According to harmonic transition-state theory on r2SCAN+rVV10//rev-vdW-DF2, the elementary step Ni(PF3)4* → Ni(PF3)3* + PF3* on NiSi(111) (Ni/Si termination) precovered with 2.6 N(CH3)2 per nm² (periodic surface cell of 1.54 square nanometres) (remark: the same calculation in rev-vdW-DF2 missed its lab check on clean surfaces' barriers; no saddle was found on the path; may be too fast, as any rise to the separated fragments isn't counted) has a log10 of the rate constant of the forward reaction in s⁻¹ at 200 °C of 0.3, a log10 of the rate constant of the forward reaction in s⁻¹ at 300 °C of 2.9, a log10 of the rate constant of the forward reaction in s⁻¹ at 400 °C of 4.6 and a log10 γ (reaction probability per gas-phase collision with the surface, no blocking by the layer, 300 °C) of -9.5.
According to r2SCAN on r2SCAN+rVV10 geometries, the reaction S-S + HCl → S-Cl + H-S of one molecule with one S-S bond in amorphous phase of GeS2 (representative site, S–S bond 2.06 Å, attacked S bound to 1 S and 1 Ge, leaving S bound to 1 S and 1 Ge at 95° to the bond) (remark: not checked against measurements; a learned potential made the glass) has an energy of the molecular precursor state relative to the gas-phase molecule plus the empty glass of 0.12 eV.